DFT results

one Rh atom on free-standing single-layer 1H-MoS2 with 2 S vacancies at nearest separation across the two faces, at +4% (tensile) biaxial strain, transition state for permeation through the layer by r2SCAN+rVV10 -> distance from the sheet's mid-plane 0.00 Å, Bader charge of Rh -0.62 e, Hirshfeld moment of Rh 0.07 μB, net spin moment 1 μB, shortest Rh-Mo distance 2.33 Å, deformation energy of the sheet 1.79 eV
gaseous P(tBu), name: (tert-butyl)phosphorus by ωB97M-V without VV10//ωB97X-D3(BJ) (remark: not checked against measurements) -> mean static electronic polarizability 11.7 Å³
aqueous cleavage of the Si-O bond of Si(OH)3-OB(OH)3⁻ (a cluster model of borosilicate glass) by HF with H3O⁺, 3 additional explicit water molecules, 1 M preassociated etchant, alternative associative pathway, not the lowest path found by r2SCAN-D4/SMD//B3LYP-D4 (remark: this method missed its lab check) -> Gibbs energy barrier at 25 °C (largest rise from the reactants or any minimum reached first) 52.3 kJ/mol
the reaction Mo(HI)(NH)I2* → Mo(NH)I2* + HI* on Mo/N-terminated β-Mo2N(001) by harmonic transition-state theory on r2SCAN+rVV10//rev-vdW-DF2 (remark: the same calculation in rev-vdW-DF2 missed its lab check on barriers; the program warned about an electronic state; the path may not begin at the reactant's pose; only an estimate, as no saddle converged) -> log10 of the backward rate constant in s⁻¹ (300 °C, per site at unit coverages) 8.9
TiSi (space group #62), chemical (antisite) disorder, chemical long-range order 0.90 on a scale from 0 for random to 1 for ordered, stationary atoms, mean over directions by LDA + Kubo-Greenwood on PBEsol geometries (remark: not checked against measurements; may be somewhat high, as the method gives the perfect crystal a resistivity too; the host has few or slow carriers, so it may be off severalfold; run without spin, though such a defect may be magnetic) -> residual resistivity 168 μΩ cm
amorphous mixed oxide of indium, gallium and zinc in the atomic proportions 1:1:4, O atom (bonded to 1 In and 2 Zn at 1.84 to 2.05 Å), pristine, quenched model 3 by HSE06 on r2SCAN geometries (remark: such values missed their lab check; a learned potential made the glass; the sign means little, as η is near 1) -> quadrupole coupling C_Q of ¹⁷O 3.77 MHz
amorphous InGaZnO4 (6.9 OH/nm²), etch step *Ga + *OH + HBr(g) → *Ga-Br + H2O(g) (HBr turning OH into H2O, with its Br going to Ga), 1.16 nm² supercell by HSE06-D3(BJ)//r2SCAN+rVV10 (remark: not checked against measurements; no saddle was found; one patch of a glass that a learned potential made; the barrier from the intact adsorbed state is unknown; the surface is metastable, as it has a lower form) -> overall barrier (largest rise from any state to a later one, desorption included) 0.67 eV
aqueous-phase scission of the Si-C linkage by HF in the SiF3-CH3 cluster representing a low-κ SiCOH dielectric, 1 further explicit water, etchant at 1 mol/L, associative path by PBE0-D3(BJ)/SMD//B3LYP-D4 (remark: this method missed its lab check) -> Gibbs energy barrier at 25 °C (largest rise from the reactants or any minimum reached first) 143.1 kJ/mol, log10 of the Eyring rate per bond in s⁻¹ (25 °C, 1 mol/L of etchant) -12.3
β-Si3N4(0001) slab terminated by 6.0 NH2 and 6.0 NH per square nanometer of surface, surface N atom (bonded to 2 H and 2 Si; donating 2 H bonds to N; 1.4 Å below the adsorbate-free surface's top heavy atom) beside the adsorbed product of the step N-H* + MoF6 → N-MoF5* + HF, surface concentration Γ = 0.67 nm⁻² by r2SCAN ΔSCF on r2SCAN+rVV10 geometries (remark: its lab check passed, but had no case like this; the product may have lower forms) -> core-level N 1s binding energy (from the vacuum level of the adsorbate-free surface, calibrated to one measured line) 402.97 eV, core-level N 1s binding-energy shift (relative to the substrate's own line) 2.55 eV, initial-state part of the N 1s shift (relative to the substrate's own line) 2.06 eV, final-state (screening) part of the N 1s shift (relative to the substrate's own line) 0.49 eV
V_O near the a-HfO2/a-Al2O3 interface, 1.9 Å into the amorphous Al2O3 from interface 1, total charge 0, reaction: the O vacancy + H2 → 2 H on its cations by HSE06 + transition-state theory with a kT/h prefactor (remark: one path at one site in one model; not checked against measurements) -> log10 of the zero-point-corrected forward rate per second (at 125 °C) 2.3, log10 of the zero-point-corrected forward rate per second (at 400 °C) 6.9, log10 of the zero-point-corrected reverse rate per second (at 125 °C) -11.7, log10 of the zero-point-corrected reverse rate per second (at 400 °C) -1.4
gas-phase reaction SiH2(CH3)2 → Si(CH3)2 + H2 by ωB97M(2)//PBE0-D3(BJ) (remark: the same calculation in ωB97M-V missed its lab check on main-group barriers) -> activation enthalpy at 298 K (one step) 282.0 kJ/mol
β-Ga2O3 (space group C2/m), interstitial O, charge -1, spin 1/2, about Ci symmetry, nucleus: Ga with 4 O at 1.81 to 1.86 Å, 6.06 Å from the atom with the most spin, mean of 2 alike by HSE06 (remark: this charge is never the stable one; the isotropic part lacks core polarization) -> principal ⁶⁹Ga hyperfine value (smallest in size) 3.89 MHz, principal ⁶⁹Ga hyperfine value (middle in size) 4.01 MHz, principal ⁶⁹Ga hyperfine value (largest in size) 5.54 MHz